First-principles data

* α-AlF₃ (011̄2) surface with one additional AlF₃ unit on it, ligand transfer F* + SiHCl(CH3)2 → Cl* + SiHF(CH3)2, which hands Cl to the added Al atom (originally bonded to 5 F), A = 1.92 nm² per surface cell: r2SCAN+rVV10 (remark: not checked against measurements) energy of the deepest well located, relative to the separated reactants -1.70 eV, ΔE_rxn from the most strongly bound state found to the separated products 1.62 eV
* (110) facet of MgF₂, ligand transfer F* + SiCl4 → Cl* + SiFCl3, which hands Cl to a top Mg atom (originally bonded to 5 F), A = 1.58 nm² per surface cell: ωB97M-V//r2SCAN+rVV10 (remark: not checked against measurements) energy of the deepest well located, relative to the separated reactants -1.11 eV
* HfF4(-111), ligand transfer F* + AlCl(CH3)2 → Cl* + AlF(CH3)2, which hands Cl to a top Hf atom (originally bonded to 6 F), 1.78 nm² cell: ωB97M-V//r2SCAN+rVV10 (remark: not checked against measurements) energy of the deepest well located, relative to the separated reactants -1.80 eV, ΔE_rxn from the most strongly bound state found to the separated products 1.78 eV
* (0001) facet of LaF₃, ligand transfer F* + GaCl3 → Cl* + GaFCl2, which hands Cl to a top La atom (originally bonded to 9 F), A = 1.33 nm² per surface cell: HSE06-D3(BJ)//r2SCAN+rVV10 (remark: not checked against measurements) energy of the deepest well located, relative to the separated reactants -1.98 eV, ΔE_rxn from the most strongly bound state found to the separated products 2.11 eV
* ScF₃(100) slab at its fivefold-coordinated site, ligand transfer F* + AlCl(CH3)2 → Cl* + AlF(CH3)2, which hands Cl to a top Sc atom (originally bonded to 5 F; already with 1 Cl in place of as many F), A = 1.62 nm² per surface cell: HSE06-D3(BJ)//r2SCAN+rVV10 (remark: not checked against measurements) energy of the deepest well located, relative to the separated reactants -2.42 eV
* (100)-oriented β-ZrF₄ surface, ligand transfer F* + SiHCl(CH3)2 → Cl* + SiHF(CH3)2, which hands Cl to a top Zr atom (originally bonded to 6 F), A = 1.54 nm² per surface cell: r2SCAN+rVV10 (remark: not checked against measurements) energy of the deepest well located, relative to the separated reactants -1.27 eV, ΔE_rxn from the most strongly bound state found to the separated products 1.13 eV